Calculated properties

Within ωB97X-D3(BJ), gaseous Sc(OH)(OiPr)2 (name: hydroxodiisopropoxoscandium) is found to have a Sc Hirshfeld charge of 0.80 e, a net Hirshfeld charge of the hydroxide ligand of -0.29 e and a Hirshfeld charge on each isopropoxo ligand of -0.25 e.